Computed values

| crystal | space group | case | functional | substitution energy [eV] |
|---|---|---|---|---|
| In6N2PAs3 | P1 | Ge substituting for As (site 2 of 3), 1 in 6 | SOGGA11 | 0.8 |
| Sn2Ge2Se3Te | Pm | I substituting for Te (3-fold site), 1 in 4 | rVV10 | -0.1 |